Simulation summary

Task: estimate the EAM (force field) result for WMg6 (space group Fm-3m).
Answer: B<sub>0</sub> 56 GPa

Task: estimate the MACE-MPA-0+D3(BJ) (machine-learned potential) result for orthorhombic CaSnBi<sub>2</sub>O<sub>8</sub> (space group Immm).
Answer: B<sub>0</sub> 112 GPa

Q: What does Stillinger-Weber (force field) give for orthorhombic CdHgZn<sub>2</sub>S<sub>4</sub> (space group Ama2)?
A: The B<sub>0</sub> is 77 GPa.

Q: What does PET-OMat-S+D3(BJ) (machine-learned potential) give for MgHgZn4Te6 (space group P3m1)?
A: The B<sub>0</sub> is 44 GPa.

Q: What does r2SCAN meta-GGA give for tetragonal La<sub>2</sub>FeIr<sub>4</sub>Sn<sub>3</sub> (space group P-4m2)?
A: The B<sub>0</sub> is 138 GPa.

Task: estimate the r2SCAN meta-GGA result for Ag2Sb2MnS6 (space group C2/m).
Answer: B<sub>0</sub> 56 GPa

Q: What does GGA-PBEsol give for CrFe5Cu2 (space group I4/mmm) (remark: doubtful)?
A: The B<sub>0</sub> is 202 GPa.

Q: What does PET-OMat-S (machine-learned potential) give for trigonal W<sub>2</sub>Ru<sub>7</sub>Co (space group P3m1)?
A: The B<sub>0</sub> is 267 GPa.

Q: What does r2SCAN meta-GGA give for RbAlAsH (space group P63mc)?
A: The B<sub>0</sub> is 38 GPa.

Task: estimate the r2SCAN meta-GGA result for rhombohedral TaV<sub>3</sub>O<sub>8</sub> (space group R-3).
Answer: B<sub>0</sub> 268 GPa

Task: estimate the GGA-PBEsol result for ZnSb2O6 (space group P-31m).
Answer: B<sub>0</sub> 137 GPa

Task: estimate the optPBE-vdW result for cubic Sc<sub>3</sub>Zn (space group Pm-3m).
Answer: B<sub>0</sub> 60 GPa

Q: What does r2SCAN meta-GGA give for tetragonal Pt<sub>2</sub>Cu<sub>3</sub> (space group I4/mmm)?
A: The B<sub>0</sub> is 202 GPa.

Task: estimate the MACE-MPA-0 (machine-learned potential) result for hexagonal Mn<sub>3</sub>Ga.
Answer: B<sub>0</sub> 83 GPa

Task: estimate the PET-OMat-S (machine-learned potential) result for monoclinic Ni<sub>3</sub>Ag<sub>2</sub>Al (space group C2/m) (remark: doubtful: the cell is unstable against strain in DFT).
Answer: B<sub>0</sub> 143 GPa

Q: What does r2SCAN meta-GGA give for fcc Ir (space group Fm-3m)?
A: The B<sub>0</sub> is 378 GPa.
As measured, Ir (Fm-3m) has a bulk modulus of 355 GPa (fcc).

Q: What does r2SCAN meta-GGA give for rhombohedral PbSrPBr (space group R3m)?
A: The B<sub>0</sub> is 24 GPa.

Q: What does PET-OMAD-S (machine-learned potential) give for trigonal Mg<sub>3</sub>Hg<sub>3</sub>S<sub>4</sub>Se<sub>2</sub> (space group P3m1)?
A: The B<sub>0</sub> is 53 GPa.

Task: estimate the EAM (force field) result for tetragonal ZrMo<sub>7</sub> (space group P4/mmm).
Answer: B<sub>0</sub> 255 GPa

Task: estimate the SevenNet-l3i5 (machine-learned potential) result for tetragonal Ag<sub>12</sub>AuIn<sub>3</sub> (space group P4/mmm).
Answer: B<sub>0</sub> 83 GPa

Q: What does PET-OMat-S (machine-learned potential) give for Y2NiPdSn (space group Imm2)?
A: The B<sub>0</sub> is 88 GPa.

Q: What does MACE-MPA-0 (machine-learned potential) give for rhombohedral CaLa<sub>2</sub>MnO<sub>6</sub> (space group R-3)?
A: The B<sub>0</sub> is 125 GPa.

Q: What does PET-OMat-S (machine-learned potential) give for orthorhombic IrPd<sub>2</sub> (space group Pnma)?
A: The B<sub>0</sub> is 198 GPa.

Q: What does PET-OMat-S (machine-learned potential) give for cubic MgTaCo<sub>2</sub> (space group Fm-3m)?
A: The B<sub>0</sub> is 165 GPa.

Q: What does rev-vdW-DF2 give for orthorhombic GeO (space group Pnma)?
A: The B<sub>0</sub> is 29 GPa.

Q: What does DFT-LDA give for kotulskite (PdTe) (space group P6<sub>3</sub>/mmc)?
A: The B<sub>0</sub> is 121 GPa.

Task: estimate the GGA-PBEsol result for tetragonal Ta<sub>2</sub>WGe<sub>2</sub> (space group P4/mbm).
Answer: B<sub>0</sub> 219 GPa

Q: What does r2SCAN meta-GGA give for rhombohedral Y<sub>4</sub>Pd<sub>2</sub>ZnGa (space group R-3m)?
A: The B<sub>0</sub> is 81 GPa.

Task: estimate the GGA-PBEsol result for VMnFeGa (space group P4222).
Answer: B<sub>0</sub> 233 GPa

Q: What does GGA-PBEsol give for orthorhombic Pb<sub>3</sub>ZnSe<sub>2</sub>Te<sub>2</sub> (space group Pmm2)?
A: The B<sub>0</sub> is 38 GPa.

Q: What does GGA-PBEsol give for tetragonal Mg<sub>2</sub>Pt<sub>2</sub>ZnIn (space group P-4m2)?
A: The B<sub>0</sub> is 91 GPa.

Q: What does PET-OMAD-S (machine-learned potential) give for tetragonal Zr<sub>2</sub>Pd<sub>2</sub>InBi (space group I-42d)?
A: The B<sub>0</sub> is 112 GPa.